Q: What does r2SCAN+rVV10 give for the reaction SiHCl3(g) → SiCl3* + H* (dissociative adsorption) at two top atoms that face each other across a trough (bare Si and bare Si) on Si(110) surface with its remaining dangling bonds terminated by H (1.25 nm² cell)?
A: The zero-point correction to the activation barrier (from the adsorbed state) is -0.08 eV, the zero-point correction to the transition-state energy (relative to the separated reactants) is -0.08 eV, the zero-point correction to the adsorption energy before reaction is 0.00 eV and the zero-point correction to the reaction energy (from the separated reactants to the product) is 0.02 eV.

Task: estimate the DD-PBE0 on HSE06 geometries result for a defect pair of Si at the Hf position and W at the Hf position in hafnium zirconium oxide HfZrO4 [No. 7] (polar orthorhombic phase, Hf and Zr in alternate (001) planes, charge 0, spin 1, about C1 symmetry, nucleus: Hf with 7 O at 2.03 to 2.30 Å, 3.74 Å from the atom with the most spin).
Answer: net spin on the atom (in its Voronoi cell) 0.012 electrons

Q: What does DFT-PBEsol give for Nb solute substituting for Cu at the 60° dislocation with Burgers vector 1/2⟨110⟩ in Cu [No. 225] (Burgers vector 1/2⟨110⟩, line along ⟨110⟩, glide plane (111), one defect per 7.6 Å of line) (remark: the same calculation in r2SCAN missed its lab check)?
A: The binding energy to the dislocation (positive if they attract) is 0.32 eV.

Task: estimate the r2SCAN+rVV10 with HSE06 band edges result for B in an interstitial position in BiSbTe3 [No. 10] (an ordered alloy) (remark: a lower state may be missing; a further charge may be stable; this method missed its lab check).
Answer: lowest stable charge 0.00 e

Task: estimate the PBEsol ΔSCF on r2SCAN+rVV10 geometries result for a surface Al atom (bonded to 3 N, and to C and Zn of the adsorbate; 1.7 Å below the adsorbate-free surface's top heavy atom; one of 2 alike) beside intact adsorbed ZnEt2 on AlN(0001) surface with three F atoms per four surface Al atoms (coverage 1.00 per nm²) (remark: its lab check passed, but had no case like this; the slab has an unscreened polarization field; the slab's own field lowers the top's lines by roughly 0.55 eV against the substrate's; its calibration, in a metal, may not carry over; at best metastable, as a reacted form is lower; a bond of the surface opens).
Answer: core-level Al 2p3/2 binding energy (from the vacuum level of the adsorbate-free surface, calibrated to one measured line) 80.02 eV

Task: estimate the r2SCAN-D4//ωB97X-D3(BJ) result for the oxidative addition reaction Ni(CO)3 + H2S → NiH(SH)(CO)3 in the gas phase (remark: the same calculation in ωB97M-V missed its lab check on transition metals' reaction enthalpies; a species has a lower, rearranged form).
Answer: reaction enthalpy at 298 K 32.2 kJ/mol

Task: estimate the transition-state theory on PBEsol with r2SCAN+rVV10's prefactor result for a single Co adatom on Ta(110) with Ga in a quarter of its top layer (remark: not checked against measurements; the added element's arrangement is assumed).
Answer: rate per path of hopping in the easiest direction (25 °C) 5.5e-05 s⁻¹, rate per path of hopping in the easiest direction (100 °C) 0.15 s⁻¹, rate per path of hopping in the easiest direction (250 °C) 1200 s⁻¹ and rate per path of hopping in the easiest direction (400 °C) 180000 s⁻¹

Task: estimate the DFT-r2SCAN result for t-phase Hf0.5Zr0.5O2 (P42/nmc) with 6.25% Ba (cation-site basis) and 3.12% compensating O vacancies (O-site basis) (clamped to the polar phase's (001) plane at -2% biaxial strain, in its own lowest orientation, one quasi-random Hf15Zr15Ba2O62 cell) (remark: the same calculation in r2SCAN+rVV10 missed its lab check; the tetragonal cell is distorted, and is tetragonal only on average).
Answer: energy relative to the polar Pca21 film 2.5 meV per formula unit

Task: estimate the DFT-r2SCAN result for Hg at the Ti position in rutile TiO2 [No. 136] (net spin 1 μB at charge +1 and 0 μB at charge 0) (remark: one charge is never the lowest (negative U); depends on the cell's size; from an extrapolated curve; such barriers missed their lab check, and real ones can be far lower).
Answer: Marcus capture barrier (electron capture at charge +1) 0.41 eV

Q: What does transition-state theory on rev-vdW-DF2//r2SCAN+rVV10 give for the reaction O-H* + Si(OMe)4 → O-Si(OMe)3* + MeOH (first ligand exchange) on α-cristobalite SiO2(101) with 4.9 single silanols per nm² (1.63 nm² cell) (remark: r2SCAN+rVV10 missed its lab check on barriers; a higher saddle may lie on the way)?
A: The log10 of the rate constant of crossing the barrier in s⁻¹ (from the adsorbed state, 100 °C) is -0.1, the log10 of the rate constant of crossing the barrier in s⁻¹ (from the adsorbed state, 200 °C) is 2.3, the log10 of the rate constant of crossing the barrier in s⁻¹ (from the adsorbed state, 300 °C) is 3.9 and the log10 of the rate constant of crossing the barrier in s⁻¹ (from the adsorbed state, 400 °C) is 5.0.

Q: What does optB88-vdW//rev-vdW-DF2 give for CH2CHCH2 on the (111) surface of platinum (remark: the same calculation in rev-vdW-DF2 missed its lab check)?
A: The formation energy (against CH4(g) and H2(g)) is 1.66 eV.

Q: What does ωB97M-V without VV10//ωB97X-D3(BJ) give for gaseous TiCl4(py) (name: tetrachloro(pyridine)titanium)?
A: The dipole moment is 7.13 D.